First-principles data

Compound & System & Method & Remark & Result \\
\hline
isolated slab with 8 metal-atom layers built from bulk P42/nmc Hf$_{0.5}$Zr$_{0.5}$O$_2$ in the (100) orientation & indexed with a = 3.6 Å, b = 3.6 Å, c = 5.2 Å, Hf and Zr on alternating planes, each surface with 2 × (2 F in place of one O) per 37 Å² & r2SCAN+rVV10 & not checked against measurements; it may have no barrier to the lower form; only metastable & d_1,2 (cation layers numbered from the surface, mean of both surfaces) 1.707 Å; d_2,3 (cation layers numbered from the surface, mean of both surfaces) 1.813 Å; d_3,4 (cation layers numbered from the surface, mean of both surfaces) 1.772 Å; d_4,5 (cation layers numbered from the surface, mean of both surfaces) 1.809 Å \\
vacuum-separated ZrO$_2$ (011) slab containing 12 cation planes and constructed from the antipolar orthorhombic structure (space group Pbca) & indices in the a, b, c = 10.1, 5.3, 5.1 Å setting, adsorbate-free & r2SCAN+rVV10 & not checked against measurements & d_1,2 (cation layers numbered from the surface, mean of both surfaces) 1.644 Å; d_2,3 (cation layers numbered from the surface, mean of both surfaces) 1.886 Å; d_3,4 (cation layers numbered from the surface, mean of both surfaces) 1.828 Å; d_4,5 (cation layers numbered from the surface, mean of both surfaces) 1.831 Å; d_5,6 (cation layers numbered from the surface, mean of both surfaces) 1.823 Å; d_6,7 (cation layers numbered from the surface, mean of both surfaces) 1.832 Å \\
isolated slab with 7 metal-atom layers built from bulk P42/nmc HfO$_2$ in the (100) orientation & indices in the a, b, c = 3.6, 3.6, 5.2 Å setting, adsorbate-free & r2SCAN+rVV10 & not checked against measurements & d_1,2 (cation layers numbered from the surface, mean of both surfaces) 1.255 Å; d_2,3 (cation layers numbered from the surface, mean of both surfaces) 2.218 Å; d_3,4 (cation layers numbered from the surface, mean of both surfaces) 1.675 Å \\